Relaxed structures from a DFT study of the etch step (*N)2SiF2 + F2(g) → (*N)SiF3 + *NF (F2 breaking the Si-N back bond; once the site has reacted with 1 HF) on amorphous Si3N4 with 4.3 F and 4.3 NH per nm²

They can include metastable forms, forms that only their symmetry keeps from distorting, and reference structures, such as a clean host or a free molecule. Many lattices were held, and may come from another functional. Learned potentials proposed many of the starting structures, and made any amorphous part.

A slab (8 F, 19 H, 41 N and 31 Si atoms), relaxed in r2SCAN+rVV10 with the first 39 atoms held:
99
Lattice="10.7284 0 0 0.5929 10.8538 0 0 0 22.5" pbc="T T F"
H 2.188 4.547 6
H 5.754 2.33 6.18
H 10.494 4.261 6.169
H 3.997 7.335 6.398
H 6.981 8.052 6.418
H 3.483 2.948 6.589
H 6.258 10.457 6.727
H 5.228 4.859 6.786
Si 1.007 4.577 6.898
H 1.956 8.568 7.009
H 10.335 1.802 7.179
N 3.734 6.919 7.282
Si 5.192 1.868 7.478
N 3.711 2.662 7.536
N 8.811 6.255 7.483
H 2.967 10.382 7.474
N 5.474 0.144 7.553
H 8.732 0.884 7.606
H 11.187 8.916 7.608
N 0.959 6.191 7.706
Si 7.428 7.49 7.714
N 8.138 0.096 7.828
Si 4.791 5.75 7.882
Si 2.231 7.385 7.867
N 10.335 8.554 8.019
N 1.193 3.546 8.275
Si 10.277 6.88 8.401
N 3.258 10.443 8.433
Si 10.619 2.415 8.501
N 6.178 6.616 8.522
Si 6.697 0.455 8.707
N 6.376 2.136 8.839
Si 2.889 3.427 8.774
Si 9.291 9.658 8.783
Si 8.696 4.95 8.914
N 7.897 8.588 8.904
N 9.094 3.269 8.985
N 3.942 4.813 9.137
N 2.371 7.853 9.543
N 0.528 1.142 9.592
Si 3.494 9.258 9.641
Si 2.24 0.777 9.655
Si 7.469 3.048 9.804
N 9.793 5.972 9.786
N 7.271 4.744 9.86
N 3.029 2.277 10.025
N 4.996 8.628 10
Si 6.66 8.913 10.053
Si 6.446 6.199 10.201
N 9.666 10.431 10.317
N 7.122 10.535 10.351
Si 3.945 5.081 10.83
Si 10.488 0.278 10.925
N 3.424 10.55 10.861
N 7.125 7.551 11.045
Si 1.974 7.068 11.096
N 5.04 6.272 11.229
N 2.307 5.342 11.27
N 7.692 2.528 11.422
Si 10.032 5.798 11.446
Si 8.442 10.31 11.537
Si 3.712 2.43 11.592
N 4.697 3.781 11.607
Si 4.711 7.911 11.599
N 11.115 7.105 11.72
N 10.488 4.135 11.777
N 1 9.792 11.765
N 3.06 7.967 12.121
N 4.77 1.242 12.189
N 10.122 1.385 12.187
Si 9.3 2.861 12.196
Si 1.399 4.258 12.306
Si 4.49 10.627 12.254
N 8.985 8.863 12.429
Si 6.455 1.749 12.492
N 2.254 2.722 12.533
H 5.056 4.06 12.516
N 8.736 6.026 12.541
Si 7.942 7.511 12.514
Si 10.676 8.598 12.494
N 5.448 9.2 12.496
N 7.318 0.354 12.88
Si 2.208 9.304 12.908
H 10.721 1.244 12.996
H 8.727 5.444 13.369
H 5.648 9.055 13.481
N 3.295 10.479 13.534
F 6.292 2.739 13.727
F 8.925 3.208 13.709
H 7.608 0.074 13.804
F 1.37 4.902 13.761
F 7.05 7.526 13.842
F 2.759 2.76 13.913
N 0.937 8.718 13.926
H 1.048 7.975 14.604
Si 2.669 0.093 15.15
F 3.982 0.875 15.52
F 1.405 0.953 15.515
F 3.208 9.682 16.093

A slab (8 F, 19 H, 41 N and 31 Si atoms), relaxed in r2SCAN+rVV10 with the first 39 atoms held:
99
Lattice="10.7284 0 0 0.5929 10.8538 0 0 0 25" pbc="T T F"
H 2.188 4.547 6
H 5.754 2.33 6.18
H 10.494 4.261 6.169
H 3.997 7.335 6.398
H 6.981 8.052 6.418
H 3.483 2.948 6.589
H 6.258 10.457 6.727
H 5.228 4.859 6.786
Si 1.007 4.577 6.898
H 1.956 8.568 7.009
H 10.335 1.802 7.179
N 3.734 6.919 7.282
Si 5.192 1.868 7.478
N 3.711 2.662 7.536
N 8.811 6.255 7.483
H 2.967 10.382 7.474
N 5.474 0.144 7.553
H 8.732 0.884 7.606
H 11.187 8.916 7.608
N 0.959 6.191 7.706
Si 7.428 7.49 7.714
N 8.138 0.096 7.828
Si 4.791 5.75 7.882
Si 2.231 7.385 7.867
N 10.335 8.554 8.019
N 1.193 3.546 8.275
Si 10.277 6.88 8.401
N 3.258 10.443 8.433
Si 10.619 2.415 8.501
N 6.178 6.616 8.522
Si 6.697 0.455 8.707
N 6.376 2.136 8.839
Si 2.889 3.427 8.774
Si 9.291 9.658 8.783
Si 8.696 4.95 8.914
N 7.897 8.588 8.904
N 9.094 3.269 8.985
N 3.942 4.813 9.137
N 2.371 7.853 9.543
N 0.522 1.148 9.624
Si 3.482 9.241 9.621
Si 2.222 0.779 9.655
Si 7.466 3.056 9.799
N 7.263 4.751 9.84
N 9.809 5.983 9.8
N 3.068 2.248 9.997
N 4.997 8.675 9.993
Si 6.659 8.922 10.026
Si 6.429 6.197 10.2
N 7.117 10.537 10.329
N 9.67 10.468 10.286
Si 3.927 5.097 10.825
N 3.335 10.498 10.89
Si 10.455 0.292 10.969
Si 1.982 7.079 11.144
N 7.031 7.578 11.061
N 5.011 6.289 11.211
N 2.314 5.337 11.329
N 7.703 2.579 11.423
Si 10.062 5.81 11.469
Si 8.445 10.313 11.493
Si 3.71 2.465 11.581
N 4.697 3.809 11.586
Si 4.766 7.938 11.586
N 10.527 4.151 11.82
N 0.426 7.105 11.834
N 0.844 9.828 11.991
N 4.84 1.285 12.095
N 3.088 8.044 12.088
N 10.165 1.452 12.185
Si 9.317 2.915 12.206
Si 4.569 10.697 12.21
N 8.944 8.87 12.301
Si 1.447 4.194 12.383
Si 6.505 1.791 12.472
H 5.031 4.083 12.507
N 8.676 5.996 12.46
Si 7.935 7.521 12.49
N 5.417 9.245 12.541
N 2.33 2.7 12.623
Si 2.358 9.551 12.693
N 7.408 0.415 12.848
Si 10.607 8.486 12.763
H 10.128 1.016 13.1
H 8.779 5.55 13.367
N 3.306 10.825 13.416
H 5.592 9.099 13.53
F 6.272 2.744 13.724
F 8.911 3.2 13.721
H 7.992 10.783 13.734
F 1.402 4.855 13.839
F 7.04 7.523 13.817
Si 2.278 1.551 13.92
N 1.489 8.704 14.025
F 10.012 7.8 14.153
F 0.87 1.592 14.635
H 1.825 7.912 14.569
F 3.329 1.998 15.012
F 1.013 9.634 14.999

A slab (8 F, 19 H, 41 N and 31 Si atoms), relaxed in r2SCAN+rVV10 with the first 39 atoms held:
99
Lattice="10.7284 0 0 0.5929 10.8538 0 0 0 25" pbc="T T F"
H 2.188 4.547 6
H 5.754 2.33 6.18
H 10.494 4.261 6.169
H 3.997 7.335 6.398
H 6.981 8.052 6.418
H 3.483 2.948 6.589
H 6.258 10.457 6.727
H 5.228 4.859 6.786
Si 1.007 4.577 6.898
H 1.956 8.568 7.009
H 10.335 1.802 7.179
N 3.734 6.919 7.282
Si 5.192 1.868 7.478
N 3.711 2.662 7.536
N 8.811 6.255 7.483
H 2.967 10.382 7.474
N 5.474 0.144 7.553
H 8.732 0.884 7.606
H 11.187 8.916 7.608
N 0.959 6.191 7.706
Si 7.428 7.49 7.714
N 8.138 0.096 7.828
Si 4.791 5.75 7.882
Si 2.231 7.385 7.867
N 10.335 8.554 8.019
N 1.193 3.546 8.275
Si 10.277 6.88 8.401
N 3.258 10.443 8.433
Si 10.619 2.415 8.501
N 6.178 6.616 8.522
Si 6.697 0.455 8.707
N 6.376 2.136 8.839
Si 2.889 3.427 8.774
Si 9.291 9.658 8.783
Si 8.696 4.95 8.914
N 7.897 8.588 8.904
N 9.094 3.269 8.985
N 3.942 4.813 9.137
N 2.371 7.853 9.543
Si 2.259 0.789 9.641
N 0.539 1.16 9.592
Si 3.496 9.256 9.635
Si 7.465 3.053 9.803
N 9.805 5.965 9.792
N 7.267 4.751 9.858
N 3.069 2.271 10.005
N 4.998 8.634 10.02
Si 6.66 8.909 10.048
Si 6.435 6.204 10.206
N 9.665 10.443 10.302
N 7.119 10.53 10.349
Si 3.938 5.087 10.834
N 3.446 10.554 10.827
Si 10.494 0.292 10.899
Si 1.989 7.071 11.138
N 7.112 7.558 11.055
N 5.024 6.288 11.236
N 2.319 5.321 11.342
N 7.691 2.548 11.424
Si 10.066 5.78 11.455
Si 8.447 10.319 11.519
Si 3.7 2.442 11.599
N 4.691 3.789 11.605
Si 4.703 7.931 11.623
N 0.399 7.103 11.748
N 0.989 9.8 11.726
N 10.521 4.118 11.804
N 4.797 1.256 12.166
N 10.169 1.402 12.162
Si 9.318 2.865 12.194
N 3.054 8.03 12.152
Si 4.502 10.653 12.217
Si 1.442 4.164 12.38
N 8.988 8.868 12.414
Si 6.472 1.77 12.485
H 5.024 4.069 12.524
N 8.751 6.019 12.532
Si 7.958 7.506 12.506
Si 10.686 8.612 12.482
N 2.308 2.66 12.635
N 5.407 9.222 12.554
N 7.391 0.402 12.871
Si 2.198 9.43 12.91
H 10.126 0.948 13.069
H 8.735 5.447 13.367
N 3.223 10.737 13.437
H 5.556 9.082 13.55
F 6.282 2.744 13.731
F 8.925 3.159 13.713
F 1.367 4.823 13.835
F 7.074 7.528 13.839
H 8.021 10.797 13.769
Si 2.227 1.489 13.916
N 0.929 8.815 13.918
F 0.814 1.544 14.631
H 1.047 8.122 14.645
F 3.27 1.915 15.027
F 1.657 10.59 16.504
F 1.716 9.318 17.095

A slab (8 F, 19 H, 41 N and 31 Si atoms), relaxed in r2SCAN+rVV10 with the first 39 atoms held:
99
Lattice="10.7284 0 0 0.5929 10.8538 0 0 0 25" pbc="T T F"
H 2.188 4.547 6
H 5.754 2.33 6.18
H 10.494 4.261 6.169
H 3.997 7.335 6.398
H 6.981 8.052 6.418
H 3.483 2.948 6.589
H 6.258 10.457 6.727
H 5.228 4.859 6.786
Si 1.007 4.577 6.898
H 1.956 8.568 7.009
H 10.335 1.802 7.179
N 3.734 6.919 7.282
Si 5.192 1.868 7.478
N 3.711 2.662 7.536
N 8.811 6.255 7.483
H 2.967 10.382 7.474
N 5.474 0.144 7.553
H 8.732 0.884 7.606
H 11.187 8.916 7.608
N 0.959 6.191 7.706
Si 7.428 7.49 7.714
N 8.138 0.096 7.828
Si 4.791 5.75 7.882
Si 2.231 7.385 7.867
N 10.335 8.554 8.019
N 1.193 3.546 8.275
Si 10.277 6.88 8.401
N 3.258 10.443 8.433
Si 10.619 2.415 8.501
N 6.178 6.616 8.522
Si 6.697 0.455 8.707
N 6.376 2.136 8.839
Si 2.889 3.427 8.774
Si 9.291 9.658 8.783
Si 8.696 4.95 8.914
N 7.897 8.588 8.904
N 9.094 3.269 8.985
N 3.942 4.813 9.137
N 2.371 7.853 9.543
N 0.51 1.128 9.607
Si 3.489 9.249 9.62
Si 2.241 0.788 9.651
Si 7.459 3.046 9.794
N 7.242 4.741 9.809
N 9.83 5.917 9.806
N 2.997 2.287 10.043
N 4.995 8.602 9.983
Si 6.666 8.908 10.058
Si 6.446 6.189 10.214
N 9.661 10.39 10.319
N 7.113 10.534 10.349
Si 3.877 5.105 10.85
N 3.426 10.518 10.824
Si 10.463 0.284 10.935
N 2.238 5.455 10.928
N 7.144 7.545 11.03
Si 1.97 7.109 11.061
N 5.059 6.245 11.241
N 7.588 2.566 11.421
Si 10.126 5.682 11.495
Si 4.703 7.887 11.607
Si 8.43 10.336 11.553
Si 3.425 2.427 11.741
N 11.108 7.134 11.681
N 4.382 3.812 11.785
N 0.979 9.827 11.853
N 10.471 4.015 11.957
N 4.677 1.265 12.148
N 3.056 7.977 12.124
N 9.934 1.311 12.191
Si 9.183 2.839 12.243
Si 4.49 10.61 12.22
N 8.981 8.879 12.446
Si 6.328 1.778 12.463
N 8.754 6.002 12.502
Si 7.97 7.483 12.496
Si 10.668 8.589 12.519
N 5.449 9.187 12.472
H 4.678 4.114 12.708
N 2.061 2.364 12.798
N 7.209 0.369 12.864
Si 2.231 9.3 12.959
H 10.321 1.054 13.097
Si 1.028 3.973 13.295
F 2.444 4.755 13.449
H 8.84 5.528 13.396
H 5.67 9.071 13.457
N 3.3 10.527 13.493
F 6.168 2.734 13.721
H 7.612 0.233 13.782
F 8.731 3.058 13.755
F 7.066 7.508 13.813
F 0.313 5.391 13.897
N 0.958 8.6 13.917
Si 2.07 1.188 14.043
F 0.632 0.726 14.576
F 0.586 3.179 14.624
H 1.038 7.863 14.606
F 2.894 1.637 15.311

A slab (8 F, 19 H, 41 N and 31 Si atoms, net moment 2 μB), relaxed in r2SCAN+rVV10 with the first 39 atoms held:
99
Lattice="10.7284 0 0 0.5929 10.8538 0 0 0 25" pbc="T T F"
H 2.188 4.547 6
H 5.754 2.33 6.18
H 10.494 4.261 6.169
H 3.997 7.335 6.398
H 6.981 8.052 6.418
H 3.483 2.948 6.589
H 6.258 10.457 6.727
H 5.228 4.859 6.786
Si 1.007 4.577 6.898
H 1.956 8.568 7.009
H 10.335 1.802 7.179
N 3.734 6.919 7.282
Si 5.192 1.868 7.478
N 3.711 2.662 7.536
N 8.811 6.255 7.483
H 2.967 10.382 7.474
N 5.474 0.144 7.553
H 8.732 0.884 7.606
H 11.187 8.916 7.608
N 0.959 6.191 7.706
Si 7.428 7.49 7.714
N 8.138 0.096 7.828
Si 4.791 5.75 7.882
Si 2.231 7.385 7.867
N 10.335 8.554 8.019
N 1.193 3.546 8.275
Si 10.277 6.88 8.401
N 3.258 10.443 8.433
Si 10.619 2.415 8.501
N 6.178 6.616 8.522
Si 6.697 0.455 8.707
N 6.376 2.136 8.839
Si 2.889 3.427 8.774
Si 9.291 9.658 8.783
Si 8.696 4.95 8.914
N 7.897 8.588 8.904
N 9.094 3.269 8.985
N 3.942 4.813 9.137
N 2.371 7.853 9.543
N 0.516 1.13 9.607
Si 3.479 9.239 9.612
Si 2.244 0.793 9.651
Si 7.459 3.046 9.793
N 7.237 4.747 9.8
N 9.824 5.918 9.801
N 3.001 2.289 10.047
N 5.007 8.604 9.972
Si 6.69 8.917 10.074
Si 6.46 6.196 10.233
N 9.662 10.394 10.313
N 7.121 10.542 10.353
Si 3.901 5.097 10.838
N 3.457 10.506 10.816
Si 10.465 0.279 10.935
N 2.249 5.462 10.887
N 7.143 7.554 11.044
Si 1.955 7.132 11.073
N 5.058 6.251 11.235
N 7.589 2.578 11.422
Si 10.123 5.698 11.494
Si 4.704 7.886 11.624
Si 8.448 10.346 11.567
Si 3.429 2.436 11.748
N 11.109 7.126 11.694
N 4.399 3.812 11.781
N 1.005 9.818 11.815
N 10.475 4.024 11.952
N 3.06 7.981 12.129
N 4.678 1.271 12.154
N 9.928 1.304 12.187
Si 9.193 2.839 12.24
Si 4.496 10.617 12.239
N 8.994 8.892 12.449
Si 6.333 1.785 12.466
N 8.745 6.005 12.499
Si 7.988 7.501 12.503
Si 10.682 8.59 12.51
N 5.452 9.194 12.461
H 4.695 4.117 12.703
N 2.069 2.383 12.808
N 7.199 0.372 12.871
Si 2.221 9.314 12.972
H 10.281 1.026 13.1
Si 0.996 3.981 13.295
F 2.382 4.832 13.298
H 8.844 5.535 13.395
H 5.759 9.081 13.422
N 3.297 10.543 13.49
F 6.17 2.748 13.719
H 7.607 0.243 13.787
F 8.744 3.051 13.756
F 7.076 7.529 13.817
N 0.947 8.653 13.929
Si 2.063 1.201 14.049
F 11 5.358 13.964
F 0.627 0.732 14.574
F 0.63 3.171 14.64
H 1.033 7.896 14.596
F 2.892 1.638 15.32

A slab (8 F, 19 H, 41 N and 31 Si atoms), relaxed in r2SCAN+rVV10 with the first 39 atoms held:
99
Lattice="10.7284 0 0 0.5929 10.8538 0 0 0 22.5" pbc="T T F"
H 2.188 4.547 6
H 5.754 2.33 6.18
H 10.494 4.261 6.169
H 3.997 7.335 6.398
H 6.981 8.052 6.418
H 3.483 2.948 6.589
H 6.258 10.457 6.727
H 5.228 4.859 6.786
Si 1.007 4.577 6.898
H 1.956 8.568 7.009
H 10.335 1.802 7.179
N 3.734 6.919 7.282
Si 5.192 1.868 7.478
N 3.711 2.662 7.536
N 8.811 6.255 7.483
H 2.967 10.382 7.474
N 5.474 0.144 7.553
H 8.732 0.884 7.606
H 11.187 8.916 7.608
N 0.959 6.191 7.706
Si 7.428 7.49 7.714
N 8.138 0.096 7.828
Si 4.791 5.75 7.882
Si 2.231 7.385 7.867
N 10.335 8.554 8.019
N 1.193 3.546 8.275
Si 10.277 6.88 8.401
N 3.258 10.443 8.433
Si 10.619 2.415 8.501
N 6.178 6.616 8.522
Si 6.697 0.455 8.707
N 6.376 2.136 8.839
Si 2.889 3.427 8.774
Si 9.291 9.658 8.783
Si 8.696 4.95 8.914
N 7.897 8.588 8.904
N 9.094 3.269 8.985
N 3.942 4.813 9.137
N 2.371 7.853 9.543
N 0.528 1.141 9.591
Si 3.494 9.258 9.64
Si 2.24 0.777 9.654
Si 7.469 3.048 9.804
N 9.793 5.971 9.786
N 7.271 4.744 9.86
N 3.029 2.277 10.025
N 4.996 8.627 9.999
Si 6.66 8.912 10.053
Si 6.446 6.199 10.201
N 9.666 10.432 10.318
N 7.121 10.535 10.35
Si 3.945 5.082 10.83
Si 10.488 0.279 10.924
N 3.424 10.55 10.861
N 7.125 7.55 11.044
Si 1.974 7.068 11.096
N 5.041 6.272 11.229
N 2.307 5.342 11.271
N 7.692 2.527 11.422
Si 10.032 5.799 11.446
Si 8.441 10.31 11.537
Si 3.711 2.43 11.593
N 4.696 3.781 11.608
Si 4.71 7.911 11.599
N 11.115 7.106 11.72
N 10.489 4.136 11.778
N 1.001 9.793 11.766
N 3.06 7.968 12.122
N 4.771 1.242 12.187
N 10.121 1.386 12.187
Si 9.299 2.862 12.196
Si 1.4 4.259 12.307
Si 4.491 10.626 12.252
N 8.986 8.863 12.429
Si 6.455 1.749 12.492
N 2.253 2.72 12.532
H 5.055 4.061 12.517
N 8.737 6.027 12.541
Si 7.943 7.511 12.514
Si 10.677 8.599 12.494
N 5.449 9.2 12.494
N 7.316 0.353 12.88
Si 2.209 9.306 12.909
H 10.742 1.259 12.982
H 8.727 5.444 13.369
H 5.654 9.056 13.479
N 3.297 10.48 13.533
F 6.292 2.739 13.727
F 8.924 3.21 13.708
H 7.611 0.077 13.804
F 1.373 4.901 13.762
F 7.05 7.526 13.841
F 2.751 2.75 13.915
N 0.938 8.717 13.926
H 1.05 7.972 14.602
Si 2.727 0.062 15.158
F 4.061 0.826 15.491
F 1.49 0.928 15.589
F 3.29 9.632 16.076

A slab (8 F, 19 H, 41 N and 31 Si atoms), relaxed in r2SCAN+rVV10 with the first 39 atoms held:
99
Lattice="10.7284 0 0 0.5929 10.8538 0 0 0 22.5" pbc="T T F"
H 2.188 4.547 6
H 5.754 2.33 6.18
H 10.494 4.261 6.169
H 3.997 7.335 6.398
H 6.981 8.052 6.418
H 3.483 2.948 6.589
H 6.258 10.457 6.727
H 5.228 4.859 6.786
Si 1.007 4.577 6.898
H 1.956 8.568 7.009
H 10.335 1.802 7.179
N 3.734 6.919 7.282
Si 5.192 1.868 7.478
N 3.711 2.662 7.536
N 8.811 6.255 7.483
H 2.967 10.382 7.474
N 5.474 0.144 7.553
H 8.732 0.884 7.606
H 11.187 8.916 7.608
N 0.959 6.191 7.706
Si 7.428 7.49 7.714
N 8.138 0.096 7.828
Si 4.791 5.75 7.882
Si 2.231 7.385 7.867
N 10.335 8.554 8.019
N 1.193 3.546 8.275
Si 10.277 6.88 8.401
N 3.258 10.443 8.433
Si 10.619 2.415 8.501
N 6.178 6.616 8.522
Si 6.697 0.455 8.707
N 6.376 2.136 8.839
Si 2.889 3.427 8.774
Si 9.291 9.658 8.783
Si 8.696 4.95 8.914
N 7.897 8.588 8.904
N 9.094 3.269 8.985
N 3.942 4.813 9.137
N 2.371 7.853 9.543
N 0.526 1.14 9.585
Si 3.485 9.258 9.644
Si 2.244 0.797 9.654
Si 7.473 3.047 9.801
N 9.794 5.965 9.781
N 7.27 4.742 9.856
N 4.993 8.645 10.016
Si 6.662 8.907 10.05
N 3.011 2.299 10.065
Si 6.448 6.196 10.199
N 9.666 10.436 10.314
N 7.12 10.529 10.349
Si 3.953 5.082 10.822
Si 10.497 0.275 10.919
N 3.409 10.562 10.867
N 7.127 7.547 11.04
Si 1.975 7.055 11.089
N 5.044 6.275 11.225
N 2.316 5.334 11.264
N 7.712 2.526 11.415
Si 10.036 5.783 11.438
Si 8.445 10.316 11.531
N 4.717 3.786 11.588
Si 4.709 7.909 11.606
Si 3.678 2.471 11.663
N 11.11 7.101 11.692
N 0.989 9.775 11.746
N 10.508 4.119 11.76
N 3.058 7.949 12.119
N 4.786 1.257 12.159
N 10.19 1.395 12.176
Si 9.331 2.852 12.189
Si 4.543 10.627 12.197
Si 1.413 4.29 12.334
N 8.975 8.863 12.427
Si 6.468 1.769 12.475
H 5.076 4.093 12.488
N 8.742 6.019 12.533
Si 7.941 7.502 12.51
Si 10.666 8.582 12.479
N 5.454 9.19 12.519
N 2.373 2.903 12.781
N 7.363 0.393 12.874
Si 2.192 9.286 12.882
H 10.475 1.071 13.095
H 8.741 5.446 13.369
N 3.267 10.539 13.422
H 5.573 9.06 13.521
F 6.289 2.769 13.702
F 8.953 3.176 13.706
F 1.215 5.099 13.703
F 7.054 7.505 13.84
H 8.029 10.823 13.786
N 0.932 8.697 13.906
Si 2.424 2.487 14.446
H 1.048 7.948 14.577
F 3.803 10.03 14.692
F 3.74 1.716 14.816
F 1.126 1.699 14.871
F 2.472 3.733 15.405
